Simulation summary

Compound  Space group  Functional  Remark  Energy per atom referenced to the I422 atomic arrangement [meV per atom]
tetragonal RbKP6 (rubidium potassium phosphide)  P4/mcc  r2SCAN meta-GGA  -  -1.895
tetragonal TlInAl2Po4  P4/nbm  BEEF-vdW  doubtful: it includes the strain energy of another functional's geometry  0.154